First-principles data

formula; symmetry; system; method; remark; result
ordered ZnSn0.5Ge0.5O3; R3; point defect In_Ge, 1 in every 4 substituted; GGA-PBE; doubtful; "total spin moment ms of the cell 0.087 μ_B; largest local magnetic moment (spin contribution) 0.008 μ_B"
Al9WTi2; P4/mmm; point defect Si_Al (site 3 of 4), 1 in every 18 substituted; GGA-PBEsol; -; substitution energy 0.29 eV